When CdGa2O4 spinel is calculated with MACE-MPA-0+D3(BJ) (machine-learned potential), the shear modulus (Hill average) is 53.13 GPa, the Young's modulus (Hill average) is 143.3 GPa, the elastic constant C11 is 192.4 GPa, the elastic constant C12 is 140.9 GPa and the elastic constant C44 is 85.90 GPa. We ran MACE-MPA-0 (machine-learned potential) on TiWCo4 (space group P-6m2) and found that its shear modulus (Hill average) is 73.81 GPa, its Young's modulus (Hill average) is 196.8 GPa, its elastic constant C11 is 328.0 GPa, its elastic constant C12 is 151.4 GPa, its elastic constant C13 is 132.2 GPa and its elastic constant C33 is 288.9 GPa.